Q: What does PBE give for a neutral Hf vacancy defect (Vac$_{\mathrm{Hf}}$) in cubic Laves phase HfCo$_{2}$ (calculated in a cell of 24 atoms)?
A: The density of states within about 0.4 eV of the Fermi level is 1.277 states/eV per atom, the spin polarisation near the Fermi level is -33.43 %, the net spin moment of the cell is 11.5 μB and the largest spin moment on one atom is 1.085 μB.

Task: estimate the r2SCAN result for orthorhombic SnPbGe$_{2}$ in Pmm2, No. 25.
Answer: density of states within about 0.4 eV of the Fermi level 0.168 states/eV per atom

Task: estimate the r2SCAN result for bcc In.
Answer: density of states within about 0.4 eV of the Fermi level 0.458 states/eV per atom, elastic constant C11 35.82 GPa, elastic constant C12 43.12 GPa and elastic constant C44 5.68 GPa

Task: estimate the LDA result for neutral antisite Sb on the Mg sublattice (Sb$_{\mathrm{Mg}}$) (site 5 of 7) in orthorhombic Mg$_{14}$SnSb in Amm2, No. 38 (calculated in a cell of 32 atoms) (remark: doubtful).
Answer: density of states within about 0.4 eV of the Fermi level 0.383 states/eV per atom

Q: What does r2SCAN give for a neutral La vacancy defect (Vac$_{\mathrm{La}}$) in tetragonal LaIrIn$_{5}$ in P4/mmm, No. 123 (calculated in a cell of 28 atoms)?
A: The density of states within about 0.4 eV of the Fermi level is 0.386 states/eV per atom.

Task: estimate the PBEsol result for Al4HfZrC5 in R3m.
Answer: density of states within about 0.4 eV of the Fermi level 0.158 states/eV per atom and energy of mixing from Al4Zr2C5 and Al4Hf2C5 in the R-3m structure 0.262 meV/atom

Task: estimate the LDA result for substitutional Si (Si$_{\mathrm{Ag}}$) in 2H-Ag (on 1 of 36 sublattice sites).
Answer: density of states within about 0.4 eV of the Fermi level 0.275 states/eV per atom

Q: What does WC give for a neutral Co vacancy defect (Vac$_{\mathrm{Co}}$) in monoclinic HfCo$_{4}$Al$_{8}$ in C2/m, No. 12 (calculated in a cell of 26 atoms)?
A: The density of states within about 0.4 eV of the Fermi level is 0.573 states/eV per atom.

Task: estimate the r2SCAN result for substitutional Si on the Sb site (Si$_{\mathrm{Sb}}$) in orthorhombic Mg$_{6}$GaSb in Pmm2, No. 25 (on 1 of 4 sublattice sites).
Answer: density of states within about 0.4 eV of the Fermi level 0.404 states/eV per atom

Q: What does PBEsol give for substitutional Ba on the Cs site (Ba$_{\mathrm{Cs}}$) in tetragonal CsOs$_{2}$O$_{6}$ in I4$_{1}$/amd, No. 141 (on 1 of 4 sublattice sites)?
A: The density of states within about 0.4 eV of the Fermi level is 0.561 states/eV per atom.

Task: estimate the LDA result for neutral interstitial Mo (Mo$_{\mathrm{i}}$) in trigonal NbMoSe$_{3}$Te in P3m1, No. 156 (calculated in a cell of 24 atoms) (remark: doubtful: the average over energy may be far from the value at the Fermi level itself, and can even change the other way).
Answer: density of states within about 0.4 eV of the Fermi level 0.501 states/eV per atom

Q: What does AM05 give for NbWMo2Ge4Si4 in P1?
A: The density of states within about 0.4 eV of the Fermi level is 0.260 states/eV per atom and the energy of mixing from WMoGe2Si2 and NbMoGe2Si2 in the Cm structure is -0.347 meV/atom.